DFT results

When rock salt mercury sulfide is calculated with PET-OMat-S (machine-learned potential), the ΔE relative to P3m1 is 164.5 meV per atom.
We ran mBEEF on wurtzite CdS (P63mc) (started as wurtzite) and found that its ΔE relative to P3m1 is -1.34 meV per atom.
When PbHgSe2 (P-3m1) is calculated with PET-OMAD-S (machine-learned potential), the ΔE relative to P3m1 is 60.80 meV per atom.
When zinc blende SiSn is calculated with PET-OMat-S (machine-learned potential), the ΔE relative to P3m1 is -1.06 meV per atom.
We ran MS0 on CuSbF6 (R-3) (remark: doubtful: it includes the strain energy of another functional's geometry) and found that its ΔE relative to P3m1 is 1.73 meV per atom.
We ran LDA on wurtzite zinc sulfide (starting prototype: wurtzite) (remark: doubtful: it includes the strain energy of another functional's geometry) and found that its ΔE relative to P3m1 is 2.98 meV per atom.
We ran GGA-PBEsol on B1 magnesium sulfide and found that its ΔE relative to P3m1 is -76.42 meV per atom.
When zinc blende tin carbide is calculated with GGA-PBEsol, the ΔE relative to P3m1 is 1.60 meV per atom.
We ran GGA-PBEsol on 4H-silicon carbide (P63mc) (initial symmetry P63mc) and found that its ΔE relative to P3m1 is -0.43 meV per atom.